First-principles data

## orthorhombic Cs2 Hg3 Sb1 in Fmmm, No. 69
HSE06, intrinsic part, bands filled at 300 K results
HSE06 SHC: 219 ħ/e S/cm
unconventional spin Hall conductivity (HSE06, spin polarisation along the spin flow): 305 ħ/e S/cm

## hexagonal C1 Hf3 S2 in P6₃/mmc, No. 194
HSE06, intrinsic part, bands filled at 300 K results
HSE06 SHC: -461 ħ/e S/cm
unconventional spin Hall conductivity (HSE06, spin polarisation along the spin flow): 93 ħ/e S/cm

## trigonal Bi8 Cu3 Li1 Te2 in P3m1, No. 156
HSE06, intrinsic part, bands filled at 300 K results
HSE06 SHC: 349 ħ/e S/cm
unconventional spin Hall conductivity (HSE06, spin polarisation along the spin flow): 458 ħ/e S/cm

## trigonal Ba1 Bi6 O1 in P3̄m1, No. 164
HSE06, intrinsic part, bands filled at 300 K results
HSE06 SHC: 457 ħ/e S/cm
unconventional spin Hall conductivity (HSE06, spin polarisation along the spin flow): 307 ħ/e S/cm

## cubic Li3 Rh1 in Fm3̄m, No. 225
HSE06, intrinsic part, bands filled at 300 K results
HSE06 SHC: 399 ħ/e S/cm
unconventional spin Hall conductivity (HSE06, spin polarisation along the spin flow): 0 ħ/e S/cm

## Bi4Te in P-3m1
HSE06, intrinsic part, bands filled at 300 K results
HSE06 SHC: 893 ħ/e S/cm
unconventional spin Hall conductivity (HSE06, spin polarisation along the spin flow): 110 ħ/e S/cm

## 1T'-MoTe₂
HSE06, intrinsic part, bands filled at 300 K results
HSE06 SHC: -4 ħ/e S/cm
unconventional spin Hall conductivity (HSE06, spin polarisation along the spin flow): 59 ħ/e S/cm

## HfTaCP in R3m
HSE06, intrinsic part, bands filled at 300 K results
HSE06 SHC: -131 ħ/e S/cm
unconventional spin Hall conductivity (HSE06, spin polarisation along the spin flow): 129 ħ/e S/cm

## Lu3Mg3Pt4Bi5 in I-4m2
HSE06, intrinsic part, bands filled at 300 K results
HSE06 SHC: 300 ħ/e S/cm
unconventional spin Hall conductivity (HSE06, spin polarisation along the spin flow): 75 ħ/e S/cm

## rock-salt TaC in Fm-3m
HSE06, intrinsic part, bands filled at 300 K results
HSE06 SHC: -246 ħ/e S/cm
unconventional spin Hall conductivity (HSE06, spin polarisation along the spin flow): 0 ħ/e S/cm

## Hf4C3N in R-3m
HSE06, intrinsic part, bands filled at 300 K results
HSE06 SHC: -111 ħ/e S/cm
unconventional spin Hall conductivity (HSE06, spin polarisation along the spin flow): 4 ħ/e S/cm

## CaTl2 in P63/mmc
HSE06, intrinsic part, bands filled at 300 K results
HSE06 SHC: 310 ħ/e S/cm
unconventional spin Hall conductivity (HSE06, spin polarisation along the spin flow): 213 ħ/e S/cm

## NiAs-type PtBi
HSE06, intrinsic part, bands filled at 300 K results
HSE06 SHC: 380 ħ/e S/cm
unconventional spin Hall conductivity (HSE06, spin polarisation along the spin flow): 281 ħ/e S/cm

## pilsenite (Bi₄Te₃)
HSE06, intrinsic part, bands filled at 300 K results
HSE06 SHC: 571 ħ/e S/cm
unconventional spin Hall conductivity (HSE06, spin polarisation along the spin flow): 219 ħ/e S/cm

## trigonal Mo1 Os3 Sc2 in P3̄m1, No. 164
HSE06, intrinsic part, bands filled at 300 K results
HSE06 SHC: 31 ħ/e S/cm
unconventional spin Hall conductivity (HSE06, spin polarisation along the spin flow): 3 ħ/e S/cm

## trigonal Ag1 Bi5 Te2 in P3̄m1, No. 164
HSE06, intrinsic part, bands filled at 300 K results
HSE06 SHC: 502 ħ/e S/cm
unconventional spin Hall conductivity (HSE06, spin polarisation along the spin flow): 226 ħ/e S/cm

## trigonal Bi3 Na2 Tl1 in P3̄m1, No. 164
HSE06, intrinsic part, bands filled at 300 K results
HSE06 SHC: 304 ħ/e S/cm
unconventional spin Hall conductivity (HSE06, spin polarisation along the spin flow): 71 ħ/e S/cm

## tetragonal Pt1 Tl2 in I4/mcm, No. 140
HSE06, intrinsic part, bands filled at 300 K results
HSE06 SHC: 900 ħ/e S/cm
unconventional spin Hall conductivity (HSE06, spin polarisation along the spin flow): 335 ħ/e S/cm

## trigonal Bi3 K2 Tl1 in P3̄m1, No. 164
HSE06, intrinsic part, bands filled at 300 K results
HSE06 SHC: 180 ħ/e S/cm
unconventional spin Hall conductivity (HSE06, spin polarisation along the spin flow): 103 ħ/e S/cm

## orthorhombic Ir6 Li3 Mo2 Sc1 in Immm, No. 71
HSE06, intrinsic part, bands filled at 300 K results
HSE06 SHC: 273 ħ/e S/cm
unconventional spin Hall conductivity (HSE06, spin polarisation along the spin flow): 197 ħ/e S/cm

## cubic Bi3 In4 Sb1 in Fm3̄m, No. 225
HSE06, intrinsic part, bands filled at 300 K results
HSE06 SHC: 205 ħ/e S/cm
unconventional spin Hall conductivity (HSE06, spin polarisation along the spin flow): 0 ħ/e S/cm

## U2Mo in P6/mmm
HSE06, intrinsic part, bands filled at 300 K results
HSE06 SHC: -1954 ħ/e S/cm
unconventional spin Hall conductivity (HSE06, spin polarisation along the spin flow): 1326 ħ/e S/cm

## KPtBi in P213
HSE06, intrinsic part, bands filled at 300 K results
HSE06 SHC: 217 ħ/e S/cm
unconventional spin Hall conductivity (HSE06, spin polarisation along the spin flow): 26 ħ/e S/cm

## hexagonal Au1 Mo3 Te3 in P6₃/m, No. 176
HSE06, intrinsic part, bands filled at 300 K results
HSE06 SHC: -6 ħ/e S/cm
unconventional spin Hall conductivity (HSE06, spin polarisation along the spin flow): 11 ħ/e S/cm